Simulation summary

We ran r²SCAN+rVV10 on an O dangling bond (backed by one Si) with added H near the interface of amorphous SiO2 on monolayer MoS2 (3.4 Å into the a-SiO2 from interface 2) (remark: one site in one model; a lower structure may be missing; the same calculation in HSE06 missed its lab check) and found that its binding energy (positive if bound) relative to interstitial H 5.1 Å into the amorphous SiO2 (Fermi level at the VBM of monolayer MoS2) is 3.25 eV, its binding energy (positive if bound) relative to interstitial H 5.1 Å into the amorphous SiO2 (Fermi level at mid-gap of monolayer MoS2) is 3.83 eV and its binding energy (positive if bound) relative to interstitial H 5.1 Å into the amorphous SiO2 (Fermi level at the CBM of monolayer MoS2) is 3.55 eV.